r2SCAN-L gives NaCrF6 (Fm-3m) a net magnetic moment μ of 0.12 μB/atom.